First-principles data

When ZnTiGa2 in P4/mmm is calculated with r²SCAN, the bulk modulus is 117 GPa.
We ran GGA-PBEsol on Ag2PbMo2O8 in R-3m and found that its volume is 14.9 Å3/atom.
When Hg4ZnSe4Te in Imm2 (-2% biaxial strain in the (001) plane) is calculated with r²SCAN, the volume is 29.0 Å3/atom.
When RuNiAl2 in P4/mmm (+2% biaxial strain in the (100) plane) is calculated with r²SCAN, the unit cell dimension c is 3.072 Å, the crystallographic density D_x is 6.912 g/cm3, the nearest-neighbor distance averaged over all atoms is 2.531 Å, the shortest Ni nearest-neighbour distance is 2.531 Å, the longest Ni–neighbour distance in the first coordination sphere is 2.584 Å and the strain perpendicular to the (100) plane is -1.255 %.
When tungsten diarsenide in Cmc2_1 is calculated with OFR2, the formation energy from the elements is -0.04 eV/atom.
When Nb3Al2Mo4 in P-3m1 (-4.5% uniaxial strain along [1-100], other dimensions held) is calculated with HSE, the calculated band gap is 0.00 eV.
We ran GGA-PBEsol on Li6PSe5Cl in F-43m and found that its lowest q = 0 optical phonon frequency ν_opt (minus sign if imaginary) is -178.4 cm-1 and its refractive index difference n_e − n_o is 0.000.
We ran HSE06+D3 on Mo2W2S7Te in P3m1 (+1.6% uniaxial strain along [11-20]) and found that its calculated band gap is 0.80 eV.
We ran SevenNet-0 (machine-learned potential) on VNi5 in Cmmm and found that its formation energy from the elements is -0.18 eV/atom.
We ran GGA-PBEsol on VMoP2 in P6_3/mmc and found that its volume is 13.5 Å3/atom.
When TaNbB4 in P6/mmm is calculated with r2SCAN+SOC (remark: doubtful), the density of states within about 0.4 eV of the Fermi energy is 0.306 states/eV per atom.
We ran GGA-PBEsol on Ba4SbTe2I in I4/mmm and found that its volume is 42.6 Å3/atom.
We ran WC on Tl-2212 (Ba2CaCu2Tl2O8) and found that its density of states within about 0.4 eV of the Fermi energy is 0.160 states/eV per atom.
We ran optB86b-vdW on MnAlB in Cmmm (remark: doubtful: it includes the strain energy of another functional's geometry) and found that its formation energy from the elements is -0.40 eV/atom.
When HfZrMoTe6 in P3m1 is calculated with rev-vdW-DF2, the density of states within about 0.2 eV of the Fermi energy is 0.421 states/eV per atom.
We ran PET-OMat-S (machine-learned potential) on NbFe2Co8 in C2/m and found that its formation energy from the elements is 0.01 eV/atom.